Simulation summary

One Ar atom in LaAlO3 glass (at one cell's lowest site, centred 1.93 Å from the nearest atom of the undisturbed glass, closest contact Ar to O 2.83 Å) was studied in r²SCAN on r²SCAN+rVV10 geometries (remark: not checked against measurements; a learned potential made the glass; bonds of the glass change), where its solution energy E_sol (gas-phase reference, negative = bound) equals 1.12 eV. Within r²SCAN on HSE06 geometries, Ge on P's site in zinc-blende GaP in F-43m (charge 0, spin 1/2, about C1 symmetry, nucleus: Ge with 4 Ga at 2.38 to 2.52 Å, part of the defect and with the most spin) (remark: sensitive to the k-mesh) is found to have a Voronoi spin population of the atom of 0.215 electrons. a wurtzite-type Al0.67Sc0.33N(0001) capacitor with Ti-terminated TiN(111) electrodes at zero bias (8 cation planes thick, ordered alloy with zigzag chains of the rarer cation, rock-salt TiN strained to fit the film, abrupt single-domain model, with Hf in place of all the outermost cations at its top interface, at the bottom electrode) was studied in RPBE on r²SCAN+rVV10 geometries (remark: the same calculation in r2SCAN+rVV10 missed its lab check; the electrode is strained by up to 5.6%; includes any change in the interface's bonding), where its change in electron Schottky barrier height on polarization reversal (P away from minus toward the electrode) equals -1.23 eV. oxygen interstitial near the heterointerface of an amorphous HfO2 film on amorphous InGa3Zn2O8 (2.5 Å into the amorphous HfO2 from interface 1, bonded to 2 Hf + 1 O at charge +2, bonded to 3 Hf + 1 Zn at charge -2) was studied in HSE06 (remark: one site in one model; the defect moves or rebonds away from this site), where its net spin magnetic moment in charge state -1 equals 1 Bohr magnetons, its minimum bond length at the O atom (O–Zn bond), charge state -1 equals 1.943 Å, its IAO atomic charge of O for the defect in charge state -1 equals -0.92 e and its peak single-atom spin from Hirshfeld population analysis, on O, in the -1 charge state equals 0.48 Bohr magnetons. gaseous IrHCl2 (name: dichlorohydridoiridium) was studied in binary-encounter-Bethe (BEB) theory on G0W0 levels//ωB97X-D3(BJ) (remark: not checked against measurements), where its 10 eV total electron ionisation (EI) cross-section equals 0.0316 Å², its 12 eV total electron ionisation (EI) cross-section equals 0.533 Å², its 15 eV total electron ionisation (EI) cross-section equals 2.29 Å², its 20 eV total electron ionisation (EI) cross-section equals 5.63 Å², its 30 eV total electron ionisation (EI) cross-section equals 9.83 Å² and its 50 eV total electron ionisation (EI) cross-section equals 13.0 Å². Within DD-RSH-CAM, Ge on the Mg site (Ge_Mg) in tetragonal magnesium zinc selenide (MgZnSe2) in No. 115 (an ordered alloy) is found to have a shortest Ge–Se separation, defect charge +2 of 2.37 Å, a displacement of Ge from the lattice site in charge state +2 of 0.01 Å, a shortest Ge–Se separation, defect charge 0 of 2.68 Å and a displacement of Ge from the lattice site in charge state 0 of 0.03 Å. Within HSE06, an interstitial H atom near the interface of an Al2O3 layer on Si(001) (0.8 Å into the Si from interface 1, the upper (001) face of Si against Al2O3, bonded to 1 O at charge +1, bonded to 1 Si at charge -1) (remark: one site in one model; one charge is only metastable; its rebonding leaves an atom further out short of a bond; its depth differs with its charge; this method missed its lab check) is found to have an E(+1/-1) − E_V, with E_V of Si of 1.30 eV, a separation of the Si conduction-band bottom from the +1/-1 charge-state transition level, E_CBM − ε of -0.17 eV, a trap energy E_T − E_V for the +1/-1 transition, with respect to the a-Al2O3 valence band of 3.48 eV and a thermodynamic transition level (+1/-1), energy below the conduction band minimum of amorphous Al2O3 of 1.95 eV. rupture of the silicon–oxygen bond of the low-k organosilicate model compound Si(CH3)(OH)2-OSiH3 by the F⁻ anion in an aqueous medium (4 further explicit waters, etchant at 1 mol/L, associative path) was studied in ωB97M-V/SMD//B3LYP-D4 (remark: this method missed its lab check), where its Gibbs free energy of the reactant complex relative to the separated reactants at 25 °C equals 14.1 kJ/mol, its Gibbs free energy change at 25 °C from the separated reactants to transition state 1 (Si-F bond-forming step) equals 40.0 kJ/mol, its free energy ΔG of the reaction intermediate referenced to infinitely separated reactants (adduct, 25 °C) equals 39.1 kJ/mol, its Gibbs free energy of TS2 (Si–O bond cleavage) relative to the separated reactants at 25 °C equals 61.0 kJ/mol and its G(product complex) − G(separated reactants) at 25 °C equals 30.4 kJ/mol. Within r²SCAN+rVV10 on rescaled PBEsol geometries, the Cl adatom on the (110) surface of cubic Ni-Al compound NiAl in No. 221 (unreconstructed, with the step along [1-11], on the vicinal (5 4 -1) surface with terraces 10.5 Å wide, one Cl per 9.9 Å of step, with Cl in the terrace's middle, bonded to 1 Al of the terrace and 2 Ni of the terrace) (remark: not checked against measurements) is found to have an energy relative to the best terrace site, lower of 2 distinct values of 0.00 eV and a relative energy vs. the lowest-energy terrace site, larger of 2 distinct values of 0.04 eV. Within r²SCAN+rVV10, Sc/V co-doped orthorhombic Pbcn HfO2 with 9.38% Sc and 9.38% V on the cation sites (stress-free, one quasi-random Hf26Sc3V3O64 cell) (remark: not checked against measurements) is found to have a smallest pseudocubic lattice constant of 4.859 Å, a median of the three pseudocubic lattice parameters of 5.157 Å and a longest pseudocubic lattice parameter of 5.685 Å. Within RPBE//rev-vdW-DF2, the reaction Rh(EtCp)(cod)* → Rh(cyclo[C(CHCH3)CHCHCHCH])(cod)* + H* on Rh(211) (cod: 1,5-cyclooctadiene) (remark: this method puts whole depositions too far uphill; an adsorbate's ring lies on the surface, and has nearly left its metal; a bond is so stretched that an adsorbate may be little more than its pieces) is found to have a reaction energy with each species adsorbed separately of -1.18 eV. A hydroxyl's O at interstitial H (charge -1; with two electrons trapped on metals) in amorphous oxide with a metal composition of In:Ga:Zn = 2:1:1 was studied in r²SCAN ΔSCF (remark: a learned potential made the glass; most sites may ionize in a larger cell; some sites aren't minima in HSE06; most sites include a lasting rearrangement of the glass; most sites are probably less stable than at charge +1), where its O 1s binding energy shift scatter (1σ, 33 sites) equals 0.56 eV.